amorphous Al2O3 with a surface fluorine density of 7.2 nm⁻², Al atom (bonded to 3 Cl, and to F of the surface) of intact adsorbed AlCl3, adsorbed at a surface density of 0.90 × 10¹⁴ per cm² / r2SCAN+rVV10 (remark: one small patch, and a learned potential made the glass; the surface is metastable, as it has a lower form; a bond of the surface opens) / shortest bond length Al-Cl 2.07 Å / longest bond length Al-Cl 2.24 Å / bond length Al-F (to the surface) 1.80 Å / height above the adsorbate-free surface's top heavy atom 1.3 Å